CuIrMn2Sb2 (I-42d); r²SCAN; calculated band gap 0.00 eV
Cu3GeSi2O9 (P21/m); r2SCAN+U; energy of formation -1.93 eV/atom
Co2Ni (Fd-3m); r²SCAN; net moment 1.48 μB/atom
(11-20)-oriented Cd4Hg3I2Te6 surface (P3m1); r²SCAN; surface energy 0.15 J/m2
B2AsP (I-42d); diffusion Monte Carlo on cohesion (with LDA's fixed nodes, against r2SCAN+rVV10); correction by diffusion Monte Carlo to the cohesive energy -0.19 eV per atom
(101)-oriented Ba2IrO5 surface (Pnma); r²SCAN; surface energy 0.58 J/m2
BeO5Zn4 (Cc); r²SCAN; net moment 0.00 μB/atom
Sc2Ti2O7 (C2/m); AFQMC on the volume (with the RPA's size correction); bulk modulus by AFQMC 136 GPa; volume by AFQMC 13.02 Å³ per atom; correction by AFQMC to the volume -0.5 %
La4O5 (R-3m); r²SCAN; density 6.14 g/cm³; energy above competing phases 74 meV/atom; cohesive energy 6.66 eV/atom
CuF5Mg3Sb (P21); r2SCAN+rVV10; volume 13.2 Å³/atom
Bi2FeTe5 (C2/m); r2SCAN+rVV10; density 7.37 g/cm³; energy above competing phases 90 meV/atom; cohesive energy 2.93 eV/atom; states at Fermi level 0.25 per eV per atom
Ge2MgSe5 (Cmcm); r2SCAN+rVV10; energy of formation -0.56 eV/atom
O4SiV2 (Fd-3m); a test of r2SCAN+U's magnetic order (no splitting calculated) (remark: not an altermagnet); mean altermagnetic splitting in HSE06 0.000 eV
V(OH)2 (P-3m1); r2SCAN+U; gain of a spin spiral over the lowest collinear order 0.6 meV per magnetic atom; twist of the spin spiral 837 ° per nm; period of the spin spiral 4 Å; angle from collinear of the spiral's nearest spins that turn 60 °
Ba2ZrPoO6 (Fm-3m); r²SCAN; shear modulus 78 GPa; Young's modulus 197 GPa
BiCdNaSnSr2 (P3m1); r2SCAN+rVV10; energy of formation -0.72 eV/atom
AsLiMn (P4/nmm); r2SCANh; calculated least direct gap 1.92 eV; density 4.20 g/cm³; energy above competing phases 31 meV/atom; vs experiment: density = 4.02 g/cm³ (LiMnP type, measured density)
ordered PdSe0.5S0.5 (Cccm); r2SCAN+rVV10; net moment 0.00 μB/atom
Cs2BiCu3F11 (Cm); r2SCAN+U; energy of formation -2.32 eV/atom
GaScZn2 (P3m1); r²SCAN; net moment 0.00 μB/atom
C3Nb3Y (C2/m); r²SCAN; energy of formation -0.61 eV/atom
CaO8TcV2 (C2/m); HSE; largest atomic moment 1.67 μB; magnetisation 0.00 T; lead of parallel spins over the best other order -9 meV per magnetic atom
F7InSr2 (Pnma); r²SCAN; energy of formation -3.65 eV/atom
Ni3Si2O5(OH)4 (P31m); r2SCAN+U (remark: the magnetic order is undecided); net moment 0.33 μB/atom
HfFe7Co8 (Pm-3m); r²SCAN; net moment 2.16 μB/atom
Ag3Br6Lu (P2/m); r2SCAN+rVV10; density 5.89 g/cm³; energy above competing phases 10 meV/atom; cohesive energy 3.37 eV/atom
La2NiS6Zn (Pc); r2SCAN+rVV10; volume 21.2 Å³/atom
V4SiAs4 (P21/m); r2SCAN+rVV10; energy of formation -0.53 eV/atom
Co3NiY6 (Pmn21); r²SCAN; largest atomic moment 1.44 μB; magnetisation 0.00 T; size of the spin polarisation at Fermi level 0.00 %; lead of parallel spins over the best other order -19 meV per magnetic atom
4H-SrMnO3 (P63/mmc); r2SCAN+U; shear modulus 82 GPa; Young's modulus 205 GPa
AuLa3O6 (P-1), no spin; r²SCAN; calculated band gap 2.73 eV
AlCuNiSc (F-43m); r²SCAN; energy of formation -0.51 eV/atom